Computed values

HSE06 predicts that trigonal plutonium(III) oxysulfide (P-3m1) (+2.4% uniaxial deformation along [0001], cell otherwise fixed) has a largest spin moment on one atom of 4.959 μB, an energy relative to the unstrained cell of 5.264 meV/atom and a uniaxial stress, positive in tension of 3.947 GPa.
r²SCAN predicts that CsLiIrCl6 (P312) has a magnetic moment of 0.11 μB/atom.
r²SCAN gives triclinic Au8InPd2Sn (P-1) a volume of 17.8 Å³/atom.
When PbAl2O4 (P21) is measured, the density is 5640 kg/m³. HSE06 gives monoclinic lead aluminate (P21/m) a density of 6.507 g/cm³, a mean distance to the nearest neighbour of 1.954 Å, a lattice constant a of 5.627 Å, a lattice constant b of 3.738 Å, a lattice constant c of 8.029 Å and a β of the conventional cell of 100.7 °.
HISS predicts that trigonal CaPb2S3 (P-3m1) (remark: without LO-TO splitting) has a highest zone-center phonon of 277 cm-1.
r2SCAN+D3(BJ) predicts that triclinic C10H4N2S2 (P-1) (external pressure of 4 GPa) has a lowest optical phonon at the zone centre (negative if imaginary) of 73.30 cm⁻¹.
MS-PBEl gives monoclinic Cd3Se2Sn2Te3 (C2/m) (remark: doubtful: it includes the strain energy of another functional's geometry) a formation energy of -0.30 eV/atom.
r²SCAN predicts that Sb2B2P3As (P3m1) has a density of states within about 0.2 eV of the Fermi level of 0.225 states/eV per atom.
B3PW91 gives triclinic OSe3Te (P1) a calculated smallest direct gap of 2.362 eV.
LDA gives trigonal IrRu (P-3m1) a density of states within about 0.2 eV of the Fermi level of 0.940 states/eV per atom.
PBEsol predicts that orthorhombic AuS3ScSn (Cmcm) (remark: doubtful: the gap is so narrow that the bands may be inverted) has an electron effective mass of 0.29 m_e.
PBEsol+DMFT predicts that WCu2Co (R-3m) has a largest lasting moment of a d shell in the paramagnet of 1.124 μB, a largest instantaneous moment of a d shell of 1.738 μB and a mass enhancement of the quasiparticles of 2.856.
PET-OMat-S (machine-learned potential) predicts that tetragonal InNi2Ta (P4/mmm) has a formation energy of -0.17 eV/atom.
revTPSS predicts that monoclinic B3InNP3 (Pm) (at the lattice parameters of GaB3NP3) has a density of states within about 0.2 eV of the Fermi level of 0.162 states/eV per atom.
HSE06 predicts that Li2MgPbS4 (I-4) has a volume of 22.8 Å³/atom.
mBEEF gives tetragonal Ag2CoSiTe4 (I-42m) ((001) biaxial strain, ε_∥ = +2.4%, ε_⊥ = 0) a magnetic moment of 0.38 μB/atom.
AM05+SOC gives 2H-vanadium ditelluride a density of states within about 0.2 eV of the Fermi level of 0.489 states/eV per atom, a largest spin moment on one atom of 0.881 μB and a largest orbital moment on one atom, in size of 0.001 μB.
HSE06 predicts that Pb4Zn2Se5Te (P3m1) (on the lattice of Cd4Zn2Se5Te) has a calculated band gap of 0.44 eV.
r2SCAN+rVV10 predicts that monoclinic HfPt2Se8Sn (P2/m) (biaxial ε_∥ = -0.75%, (001) plane) has a longest distance from Sn to its first shell of neighbours of 2.691 Å and a strain normal to the (001) plane of 0.888 %.
rev-vdW-DF2 predicts that trigonal S2Se2VZr (P-3m1) (external pressure of 3 GPa) has a lattice constant a of 3.470 Å, a lattice constant c of 11.32 Å, a density of 5.125 g/cm³, a mean distance to the nearest neighbour of 2.516 Å, a shortest distance from Zr to its first shell of neighbours of 2.529 Å and a longest distance from Zr to its first shell of neighbours of 2.529 Å.
r²SCAN predicts that orthorhombic tin monosulfide (Amm2) has a density of states within about 0.2 eV of the Fermi level of 0.042 states/eV per atom.
SevenNet-0 (machine-learned potential) predicts that rhombohedral AsHfMg2O6 (R3) has an elastic constant C44 of 44.97 GPa, a Poisson's ratio (Hill average) of 0.251, a longitudinal speed of sound in a polycrystal of 5.404 km/s, a transverse speed of sound in a polycrystal of 3.116 km/s and an elastic Debye temperature of 453.1 K.
r²SCAN predicts that tetragonal Al4RhScSn (P4/mmm) (biaxial ε_∥ = -0.5%, (100) plane) has a density of states within about 0.2 eV of the Fermi level of 0.294 states/eV per atom, an energy relative to the unstrained cell of 0.650 meV/atom and a mean in-plane stress, positive in tension of -1.212 GPa.
HSE06 predicts that Ba2SnSe2S2 (P21/m) has a formation energy of -1.54 eV/atom.